DFT results

SCAN gives ScRhIn5 in P4/mmm a calculated E_gap of 0.00 eV. rVV10 predicts that triclinic tetrathiafulvalene (C6H4S4) (P = 4 GPa) has a calculated E_gap of 1.26 eV.